DFT results

## Ag diffusion along the coincidence-site-lattice interface between Ru(0001) and Ti-terminated TiN(111), 16:13 surface unit cells, twist angle 13.9°, in-plane strain in TiN of 0.3% and 0.3%
DFT-r2SCAN results
remark: this method missed its lab check; an idealized interface
Em(Ag_Ru–V_Ru) along [2-1-10]: 2.38 eV
Em(Ag_Ru–V_Ru) along [01-10]: 2.38 eV